Relaxed structures from a DFT study of CH3 adsorbed on Rh(100)

They can include metastable forms and reference structures, such as a clean host or a free molecule. Learned potentials proposed many of the starting structures, and made any amorphous part.

A slab (CH3Rh80), relaxed in rev-vdW-DF2 with the first 48 atoms held:
84
Lattice="10.7803 0 0 0 10.7803 0 0 0 22.5" pbc="T T F"
Rh 0 0 6
Rh 2.695 0 6
Rh 5.39 0 6
Rh 8.085 0 6
Rh 0 2.695 6
Rh 2.695 2.695 6
Rh 5.39 2.695 6
Rh 8.085 2.695 6
Rh 0 5.39 6
Rh 2.695 5.39 6
Rh 5.39 5.39 6
Rh 8.085 5.39 6
Rh 0 8.085 6
Rh 2.695 8.085 6
Rh 5.39 8.085 6
Rh 8.085 8.085 6
Rh 1.347 1.347 7.906
Rh 4.043 1.347 7.906
Rh 6.738 1.347 7.906
Rh 9.433 1.347 7.906
Rh 1.347 4.043 7.906
Rh 4.043 4.043 7.906
Rh 6.738 4.043 7.906
Rh 9.433 4.043 7.906
Rh 1.347 6.738 7.906
Rh 4.043 6.738 7.906
Rh 6.738 6.738 7.906
Rh 9.433 6.738 7.906
Rh 1.347 9.433 7.906
Rh 4.043 9.433 7.906
Rh 6.738 9.433 7.906
Rh 9.433 9.433 7.906
Rh 0 0 9.811
Rh 2.695 0 9.811
Rh 5.39 0 9.811
Rh 8.085 0 9.811
Rh 0 2.695 9.811
Rh 2.695 2.695 9.811
Rh 5.39 2.695 9.811
Rh 8.085 2.695 9.811
Rh 0 5.39 9.811
Rh 2.695 5.39 9.811
Rh 5.39 5.39 9.811
Rh 8.085 5.39 9.811
Rh 0 8.085 9.811
Rh 2.695 8.085 9.811
Rh 5.39 8.085 9.811
Rh 8.085 8.085 9.811
Rh 1.346 1.348 11.734
Rh 4.043 1.347 11.734
Rh 6.737 1.347 11.742
Rh 9.433 1.348 11.741
Rh 1.348 4.044 11.731
Rh 4.041 4.044 11.731
Rh 6.737 4.042 11.733
Rh 9.432 4.042 11.734
Rh 1.348 6.737 11.731
Rh 4.041 6.737 11.731
Rh 6.737 6.738 11.733
Rh 9.432 6.738 11.734
Rh 1.346 9.433 11.734
Rh 4.043 9.433 11.734
Rh 6.737 9.433 11.742
Rh 9.433 9.433 11.741
Rh 0.001 0 13.557
Rh 2.692 0 13.556
Rh 5.385 0 13.557
Rh 8.081 0.001 13.612
Rh 0.006 2.7 13.554
Rh 2.695 2.694 13.556
Rh 5.383 2.703 13.553
Rh 8.086 2.699 13.556
Rh 2.695 5.39 13.557
Rh 5.391 5.39 13.556
Rh 8.085 5.391 13.556
Rh 10.779 5.39 13.557
Rh 0.005 8.08 13.554
Rh 2.695 8.086 13.556
Rh 5.384 8.078 13.554
Rh 8.085 8.082 13.556
C 7.974 0.022 15.685
H 8.443 0.951 16.042
H 6.92 10.76 15.997
H 8.521 9.924 16.057

A slab (CH3Rh80), relaxed in rev-vdW-DF2 with the first 48 atoms held:
84
Lattice="10.7803 0 0 0 10.7803 0 0 0 22.5" pbc="T T F"
Rh 0 0 6
Rh 2.695 0 6
Rh 5.39 0 6
Rh 8.085 0 6
Rh 0 2.695 6
Rh 2.695 2.695 6
Rh 5.39 2.695 6
Rh 8.085 2.695 6
Rh 0 5.39 6
Rh 2.695 5.39 6
Rh 5.39 5.39 6
Rh 8.085 5.39 6
Rh 0 8.085 6
Rh 2.695 8.085 6
Rh 5.39 8.085 6
Rh 8.085 8.085 6
Rh 1.347 1.347 7.906
Rh 4.043 1.347 7.906
Rh 6.738 1.347 7.906
Rh 9.433 1.347 7.906
Rh 1.347 4.043 7.906
Rh 4.043 4.043 7.906
Rh 6.738 4.043 7.906
Rh 9.433 4.043 7.906
Rh 1.347 6.738 7.906
Rh 4.043 6.738 7.906
Rh 6.738 6.738 7.906
Rh 9.433 6.738 7.906
Rh 1.347 9.433 7.906
Rh 4.043 9.433 7.906
Rh 6.738 9.433 7.906
Rh 9.433 9.433 7.906
Rh 0 0 9.811
Rh 2.695 0 9.811
Rh 5.39 0 9.811
Rh 8.085 0 9.811
Rh 0 2.695 9.811
Rh 2.695 2.695 9.811
Rh 5.39 2.695 9.811
Rh 8.085 2.695 9.811
Rh 0 5.39 9.811
Rh 2.695 5.39 9.811
Rh 5.39 5.39 9.811
Rh 8.085 5.39 9.811
Rh 0 8.085 9.811
Rh 2.695 8.085 9.811
Rh 5.39 8.085 9.811
Rh 8.085 8.085 9.811
Rh 4.043 1.346 11.739
Rh 6.734 1.349 11.738
Rh 1.355 1.355 11.742
Rh 9.432 1.351 11.739
Rh 1.355 4.035 11.742
Rh 4.043 4.045 11.739
Rh 6.735 4.041 11.738
Rh 9.432 4.04 11.739
Rh 1.342 6.736 11.726
Rh 4.041 6.739 11.728
Rh 6.739 6.737 11.73
Rh 9.431 6.737 11.731
Rh 1.342 9.435 11.726
Rh 4.041 9.431 11.728
Rh 6.739 9.434 11.73
Rh 9.431 9.433 11.731
Rh 2.687 5.414 13.545
Rh 5.394 5.405 13.547
Rh 2.694 8.085 13.55
Rh 2.687 10.757 13.545
Rh 5.394 10.765 13.547
Rh 2.673 2.695 13.636
Rh 5.37 2.695 13.618
Rh 8.07 2.695 13.56
Rh 10.774 2.695 13.557
Rh 8.086 5.392 13.556
Rh 10.778 5.392 13.556
Rh 0 8.085 13.555
Rh 5.388 8.085 13.553
Rh 8.082 8.085 13.555
Rh 8.086 10.778 13.556
Rh 10.778 10.779 13.556
C 4.244 2.693 15.39
H 3.093 2.695 15.502
H 4.554 1.78 15.92
H 4.556 3.604 15.923
